DFT results

With HSE06+D3, we obtain for ordered HfSe1.25S0.75 [Pm, #6] (50% unlike-species pairs, Pm ordering) a D_calc of 6.701 g/cm^3, a mean nearest-neighbour (NN) spacing of 2.585 angstrom, a unit cell dimension a of 6.390 angstrom, a b of 3.690 angstrom, a length of lattice vector c of 12.88 angstrom and a β (conventional cell) of 100.4 deg. With r²SCAN, we obtain for YbCo2O4 [P2/m] a D_calc of 7.262 g/cm^3, a mean nearest-neighbour (NN) spacing of 1.875 angstrom, a length of lattice vector c of 8.415 angstrom, a β (conventional cell) of 102.9 deg and an average Co-site bond length (5 nearest neighbors) of 1.948 angstrom. Calculations on Sn4Hg3PbSe2Te6 [Pm] with GGA-PBEsol yield a D_calc of 8.009 g/cm^3, a mean nearest-neighbour (NN) spacing of 2.980 angstrom, a unit cell dimension a of 7.490 angstrom, a b of 4.352 angstrom, a length of lattice vector c of 14.28 angstrom and a β (conventional cell) of 100.5 deg. Calculations on HgZn3S3Te [R3m] with r²SCAN yield a D_calc of 5.591 g/cm^3, a mean nearest-neighbour (NN) spacing of 2.411 angstrom, a unit cell dimension a of 3.981 angstrom, a length of lattice vector c of 40.29 angstrom and an average Hg-site bond length (4 nearest neighbors) of 2.696 angstrom. Calculations on Mg2O8Ru3 [C2/m, #12] with GGA-PBEsol yield a D_calc of 5.714 g/cm^3, a mean nearest-neighbour (NN) spacing of 1.985 angstrom, a b of 5.571 angstrom and an average Mg-site bond length (6 nearest neighbors) of 2.109 angstrom. Calculations on MnO6RuSr2 [P4/mcc, #124] with r²SCAN yield a D_calc of 6.065 g/cm^3, a mean nearest-neighbour (NN) spacing of 2.063 angstrom, a unit cell dimension a of 5.453 angstrom and a length of lattice vector c of 7.868 angstrom. Calculations on HfP2O6F2 [P-3m1] with r²SCAN+D3(BJ) yield a D_calc of 4.270 g/cm^3, a mean nearest-neighbour (NN) spacing of 1.560 angstrom, a unit cell dimension a of 5.410 angstrom, a length of lattice vector c of 5.744 angstrom and an average Hf-site bond length (6 nearest neighbors) of 2.040 angstrom. Calculations on C13H10N4Se5 [C2, #5] with r²SCAN+D3(BJ) yield a D_calc of 2.567 g/cm^3, a mean nearest-neighbour (NN) spacing of 1.267 angstrom, a unit cell dimension a of 18.65 angstrom, a b of 5.962 angstrom, a length of lattice vector c of 7.511 angstrom and a β (conventional cell) of 107.0 deg. Calculations on CaCoRhSiSn [Imm2, #44] with GGA-PBEsol yield a D_calc of 6.508 g/cm^3, a mean nearest-neighbour (NN) spacing of 2.511 angstrom, a unit cell dimension a of 4.065 angstrom, a b of 4.074 angstrom, a length of lattice vector c of 10.75 angstrom and an average Ca-site bond length (22 nearest neighbors) of 3.491 angstrom. Calculations on CPb3Si [Ima2, #46] with r²SCAN yield a D_calc of 9.431 g/cm^3, a mean nearest-neighbour (NN) spacing of 2.406 angstrom, a unit cell dimension a of 2.995 angstrom, a b of 6.003 angstrom, a length of lattice vector c of 25.92 angstrom and an avg. 1NN shell distance (Pb site) of 3.045 angstrom. With r²SCAN, we obtain for IrSn2 [Fm-3m, #225] (biaxial ε_∥ = -0.8%, (001) plane) a D_calc of 11.09 g/cm^3, a mean nearest-neighbour (NN) spacing of 2.754 angstrom, a smallest first-neighbour distance of iridium of 2.754 angstrom, a d_max from Ir to its first coordination shell of 2.754 angstrom and an out-of-plane strain ε_⊥ for the (001) orientation of 0.940 %. Calculations on Mn2S3 [R-3c] with GGA-PBEsol yield a D_calc of 4.746 g/cm^3, a mean nearest-neighbour (NN) spacing of 2.268 angstrom, a unit cell dimension a of 5.675 angstrom, a length of lattice vector c of 15.51 angstrom and an average S-site bond length (4 nearest neighbors) of 2.283 angstrom.